HSE predicts that Ti_W in free-standing monolayer 2H-WSe₂ under 2% biaxial tensile strain (remark: a lower bound, as the guest's own compounds aren't counted; not checked against measurements) has an E_form (neutral, W-rich, hcp Ti reservoir) of -0.92 eV and an E_form (neutral, Se-rich, hcp Ti reservoir) of -2.83 eV.